According to r2SCAN+rVV10, Fr2AgInCl6 in Fm-3m has a 4d-projected electron count per Ag site in the occupied bands of 9.9, an occupied Ag 4d band centre relative to the VBM of -1.83 eV, a 5s-projected electron count per In site in the occupied bands of 0.8, an occupied In 5s band centre relative to the VBM of -6.91 eV, a 5p-projected electron count per In site in the occupied bands of 1.4 and a 3p-projected electron count per Cl site in the occupied bands of 5.6.
According to DFT-r2SCAN, intermetallic Mg$_8$Ir$_2$Bi$_3$ in Cmmm, #65 has a free-carrier plasma energy without interband screening of 3.33 eV, a lowest principal unscreened plasma frequency of 2.20 eV, a ħω of the lowest plasmon of 13.27 eV, a plasmonic figure of merit −ε′/ε″ at 633 nm of 0.24, a solar absorptance α$_s$ (opaque) of 42 % and a fraction of daylight transmitted by a 10-nm-thick film of 29 %.
At the DFT-r2SCAN level, CsRbK$_2$V$_2$O$_7$ in C2/m, #12 shows a magnitude of e²qQ/h at the Rb site of 21.4 MHz, a highest NQR transition frequency for Rb of 10.9 MHz, an electric field gradient (EFG) V$_{zz}$ at potassium nuclei of 0.97 ×10²¹ V/m², a η of the EFG at K of 0.64, a magnitude of e²qQ/h at the K site of 1.41 MHz and a highest NQR transition frequency for K of 0.754 MHz.
At the DFT-r2SCAN level, intermetallic Y$_3$Pt$_2$ZnIn$_3$ in P$\bar{6}$2m, #189 shows a heat of formation of -0.9 eV/atom.
At the r2SCAN+U level, the actinium iron gallium oxide Ac$_3$FeGa$_2$O$_9$ in P$\bar{3}$m1, #164 shows an average Bader volume of Fe of 7.0 Å3, an average Bader volume of Ga of 6.5 Å3, an average Bader volume of Ac of 19.8 Å3 and an average Bader volume of O of 11.8 Å3.
According to DFT-r2SCAN, Hf2ZrC2 in R-3m has a real part of the dielectric function at 633 nm of 7.8 and an imaginary part of the relative permittivity at 633 nm of 15.
At the r2SCAN with spin–orbit coupling level, (H$_5$O$_2$)(BF$_4$) in P2$_1$/c, #14 shows a r2SCAN+SOC band gap of 7.83 eV.
At the DFT-r2SCAN level, intermetallic Y$_3$Co$_4$Ga$_4$ in I$\bar{4}$3m, #217 shows a shear modulus μ of 38.2 GPa, a Young's modulus of 101 GPa, a ν of 0.32, a density ρ of 6.74 g/cm^3, a bulk modulus of 91.3 GPa and an A^U of 0.03.
According to r2SCAN+rVV10, the palladium bromide PdBr$_3$ in C2/c, #15 has a ⟨q$_{Bader}$⟩(Pd) of 0.62 e and a ⟨q$_{Bader}$⟩(Br) of -0.21 e.
At the DFT-r2SCAN level, intermetallic LaRh$_3$Bi$_2$ in P2$_1$/m, #11 shows a R at λ = 450 nm of 42 %, a R at λ = 550 nm of 44 %, a R at λ = 633 nm of 50 % and a R at λ = 650 nm of 51 %.
According to DFT-r2SCAN, Y4ZnC2S in P-6m2 has a largest on-site spin moment (sphere-integrated) of 0.21 μ_B.
According to DFT-r2SCAN, intermetallic La$_2$CoSn$_4$ in Amm2, #38 has a heat of formation of -0.6 eV/atom.
According to DFT-r2SCAN, K$_2$ThGe$_2$O$_6$ in C2/m, #12 has an electron density-of-states effective mass of 2.1 m₀, a 300 K effective density of conduction-band states N$_C$ of 7.6e+19 per cm³, an energy separation between the two lowest conduction bands of 0.56 eV, a hole mass of 1.0 m₀, a density-of-states mass m$_d$* for holes of 2.5 m₀ and an effective valence band density of states (300 K) of 9.7e+19 per cm³.
At the r2SCAN+rVV10 level, the cesium rubidium bismuth antimonide Cs$_4$Rb$_2$BiSb in P$\bar{6}$m2, #187 shows an electron effective mass of 0.19 m₀.
According to DFT-r2SCAN, the magnesium ruthenium germanide Mg$_2$Ru$_2$Ge in P4/mbm, #127 has an interband part of Im ε(ω) at a photon energy of 0.5 eV of 19, an interband part of Im ε(ω) at a photon energy of 0.75 eV of 16, an interband part of Im ε(ω) at a photon energy of 1 eV of 17, an interband part of Im ε(ω) at a photon energy of 1.25 eV of 16, an interband part of Im ε(ω) at a photon energy of 1.5 eV of 18 and an interband part of Im ε(ω) at a photon energy of 2 eV of 16.
According to r2SCAN+rVV10, MgCd4S5 in I-4 has a B/G ratio of 3.70, a longitudinal wave velocity of 4.44 km s⁻¹, a v$_t$ of 1.98 km s⁻¹, an average sound speed v$_{avg}$ of 2.24 km s⁻¹, a Debye temperature of 229 K and a minimum lattice contribution to the thermal conductivity of 0.55 W/(m·K).
According to r2SCAN+rVV10, Ag$_2$SiTe$_3$ in Cc, #9 has an electron effective mass of 0.14 m₀.
At the DFT-r2SCAN level, intermetallic UCu$_4$Ag in F$\bar{4}$3m, #216 shows a 6d-projected local density of states at the Fermi level per eV per uranium atom of 0.74, a 5f-projected local density of states at the Fermi level per eV per uranium atom of 1.82, a 3d-projected local density of states at the Fermi level per eV per copper atom of 0.11 and a 4d-projected local density of states at the Fermi level per eV per silver atom of 0.036.
At the r2SCAN+U level, Na4TlCu3F12 in Im-3 shows a spontaneous magnetization of 0.089 T and a spin polarisation at the Fermi level of 100 %.
According to r2SCAN shifted to the HSE06 gap, the scandium aluminum oxide ScAlO$_3$ in R$\bar{3}$, #148 has a direct absorption edge (α = 1 μm⁻¹) of 6.47 eV, a calculated absorption onset energy minus bandgap of 0.10 eV, a direct absorption edge (α = 10 μm⁻¹) of 6.61 eV, an α$_{direct}$ at λ = 589 nm of 0.00 per μm and an ideal solar cell efficiency for a 0.5 μm thick absorber with direct absorption only of 0.0 %.
At the r2SCAN+U level, the calcium copper fluoride CaCu$_2$F$_6$ in C2/m, #12 shows an atomic volume of 13 Å³ per atom.
According to r2SCAN+rVV10, La6SbAs3P2 in C2/m has an atomic volume of 30 Å³ per atom.
At the r2SCAN with spin–orbit coupling level, Na2BaPtH8 in P-3m1 shows a spin splitting of the valence band of 0.00 meV, a linear spin-splitting coefficient for holes of 0.00 eV Å, a spin-orbit-induced spin splitting in the conduction band of 0.00 meV and a SOC-induced spin-splitting parameter α (conduction band) of 0.00 eV Å.
According to r2SCAN+U, the radium manganese fluoride RaMnF$_5$ in P2$_1$2$_1$2$_1$, #19 has a Mn-projected spin moment magnitude from a calculation with spin-orbit coupling of 3.28 μ_B and a total spin magnetization with SOC of 4.00 μB per formula unit.
According to DFT-r2SCAN, the lanthanum gallium germanide La$_2$GaGe$_2$ in C2/m, #12 has an average Bader volume of La of 24.1 Å3, an average Bader volume of Ga of 21.6 Å3 and an average Bader volume of Ge of 28.3 Å3.
At the r2SCAN+rVV10 level, intermetallic Ba$_3$RhZn in Pmmn, #59 shows an interband part of Im ε(ω) at a photon energy of 0.5 eV of 47, an interband part of Im ε(ω) at a photon energy of 0.75 eV of 30, an interband part of Im ε(ω) at a photon energy of 1 eV of 19, an interband part of Im ε(ω) at a photon energy of 1.25 eV of 21, an interband part of Im ε(ω) at a photon energy of 1.5 eV of 18 and an interband part of Im ε(ω) at a photon energy of 2 eV of 15.
At the DFT-r2SCAN level, the yttrium molybdenum silicide YMoSi in Pnma, #62 shows an atomic volume of 19 Å³ per atom.
At the DFT-r2SCAN level, intermetallic AuAlSn in P4/nmm, #129 shows an atomic volume of 20 Å³ per atom.
At the DFT-r2SCAN level, In9Sn4S17 in Pbam shows a distance between the nearest indium and sulfur atoms of 2.53 Å and a distance between the nearest tin and sulfur atoms of 2.70 Å.
According to DFT-r2SCAN, Pt9Cu2In in P4/mmm has an interband part of Im ε(ω) at a photon energy of 3 eV of 11 and an interband part of Im ε(ω) at a photon energy of 5 eV of 4.6.
At the DFT-r2SCAN level, intermetallic Sc$_3$PtIn$_3$Sn$_2$ in P$\bar{6}$2m, #189 shows a density of states at the Fermi energy including spin-orbit interaction of 0.69 per eV per atom.
According to DFT-r2SCAN, intermetallic Hf$_6$ZnGa$_2$ in P$\bar{6}$2m, #189 has a magnitude of e²qQ/h at the Ga site of 39.4 MHz and a highest NQR transition frequency for Ga of 19.7 MHz.